We ran r2SCAN on Zr2CuAg (Pmma, no. 51) and found that its unscreened plasma frequency is 4.51 eV, its RMS Fermi velocity is 5.06 ×10⁵ m/s, its product of resistivity and mean free path is 12.9 ×10⁻¹⁶ Ω m², its smallest principal plasma frequency is 4.19 eV, its ħω_p (max) is 4.69 eV and its ρ_0λ along the best axis is 11.9 ×10⁻¹⁶ Ω m². We ran r2SCAN+rVV10 on Ba3NSe (C2/c, no. 15) and found that its unscreened plasma frequency is 0.20 eV, its RMS Fermi velocity is 1.54 ×10⁵ m/s, its smallest principal plasma frequency is 0.12 eV and its ħω_p (max) is 0.27 eV. When Ca3LaZn8 (P3m1, no. 156) is calculated with r2SCAN, the unscreened plasma frequency is 3.63 eV, the RMS Fermi velocity is 4.91 ×10⁵ m/s, the product of resistivity and mean free path is 19.5 ×10⁻¹⁶ Ω m², the smallest principal plasma frequency is 2.63 eV, the ħω_p (max) is 4.04 eV and the ρ_0λ along the best axis is 16.3 ×10⁻¹⁶ Ω m². When Y2Al2Sn (P4/mbm) is calculated with r2SCAN, the unscreened plasma frequency is 3.12 eV, the RMS Fermi velocity is 5.26 ×10⁵ m/s, the product of resistivity and mean free path is 28.4 ×10⁻¹⁶ Ω m², the smallest principal plasma frequency is 2.63 eV, the ħω_p (max) is 3.34 eV and the ρ_0λ along the best axis is 26.4 ×10⁻¹⁶ Ω m². When Au9InBi2 (P-1, no. 2) is calculated with r2SCAN, the unscreened plasma frequency is 4.60 eV, the RMS Fermi velocity is 7.23 ×10⁵ m/s, the product of resistivity and mean free path is 18.0 ×10⁻¹⁶ Ω m², the smallest principal plasma frequency is 4.28 eV, the ħω_p (max) is 4.92 eV and the ρ_0λ along the best axis is 16.0 ×10⁻¹⁶ Ω m². We ran r2SCAN+rVV10 on Gd2Ti2O5Te2 (I4/mmm, no. 139) and found that its unscreened plasma frequency is 1.36 eV, its RMS Fermi velocity is 2.81 ×10⁵ m/s, its product of resistivity and mean free path is 80.3 ×10⁻¹⁶ Ω m², its smallest principal plasma frequency is 0.04 eV, its ħω_p (max) is 1.66 eV and its ρ_0λ along the best axis is 53.6 ×10⁻¹⁶ Ω m². When Ti3Fe2Co (P-3m1) is calculated with r2SCAN, the unscreened plasma frequency is 3.76 eV, the RMS Fermi velocity is 4.17 ×10⁵ m/s, the product of resistivity and mean free path is 15.4 ×10⁻¹⁶ Ω m², the smallest principal plasma frequency is 3.73 eV, the ħω_p (max) is 3.77 eV and the ρ_0λ along the best axis is 15.3 ×10⁻¹⁶ Ω m². We ran r2SCAN on BaMgZn2Al (I4mm, no. 107) and found that its unscreened plasma frequency is 4.79 eV, its RMS Fermi velocity is 6.12 ×10⁵ m/s, its product of resistivity and mean free path is 14.3 ×10⁻¹⁶ Ω m², its smallest principal plasma frequency is 4.47 eV, its ħω_p (max) is 4.94 eV and its ρ_0λ along the best axis is 13.0 ×10⁻¹⁶ Ω m². When LaCu9Sn4 (I4/mcm, no. 140) is calculated with r2SCAN, the unscreened plasma frequency is 2.69 eV, the RMS Fermi velocity is 4.50 ×10⁵ m/s, the product of resistivity and mean free path is 33.7 ×10⁻¹⁶ Ω m², the smallest principal plasma frequency is 2.58 eV, the ħω_p (max) is 2.90 eV and the ρ_0λ along the best axis is 29.5 ×10⁻¹⁶ Ω m². When YbCuBi (P6_3mc, no. 186) is calculated with r2SCAN, the unscreened plasma frequency is 1.77 eV, the RMS Fermi velocity is 4.03 ×10⁵ m/s, the product of resistivity and mean free path is 66.5 ×10⁻¹⁶ Ω m², the smallest principal plasma frequency is 1.25 eV, the ħω_p (max) is 1.98 eV and the ρ_0λ along the best axis is 55.8 ×10⁻¹⁶ Ω m². We ran r2SCAN on Y2TaPt9 (P4/mmm) and found that its unscreened plasma frequency is 3.14 eV, its RMS Fermi velocity is 4.56 ×10⁵ m/s, its product of resistivity and mean free path is 26.3 ×10⁻¹⁶ Ω m², its smallest principal plasma frequency is 3.13 eV, its ħω_p (max) is 3.15 eV and its ρ_0λ along the best axis is 26.1 ×10⁻¹⁶ Ω m². When Hf2Fe3Si (P6_3/mmc, no. 194) is calculated with r2SCAN, the unscreened plasma frequency is 3.16 eV, the RMS Fermi velocity is 3.90 ×10⁵ m/s, the product of resistivity and mean free path is 20.5 ×10⁻¹⁶ Ω m², the smallest principal plasma frequency is 2.38 eV, the ħω_p (max) is 4.31 eV and the ρ_0λ along the best axis is 11.6 ×10⁻¹⁶ Ω m².